Calculated properties

A S-on-Cd antisite in ordered Cd0.25Zn0.75S [P-43m] was studied in r2SCAN with HSE06 band edges, where its (-/2-) double acceptor level above the valence band equals 2.00 eV and its (-/2-) double acceptor level below the conduction band equals 0.94 eV.
Within HSE06, a (0001) slab of RbK2TbV2O8 [P-3m1] (outermost layer half a layer of Rb, subsurface O, from the bulk band edges) (remark: 4f levels left out) is found to have an ionization energy of 6.99 eV.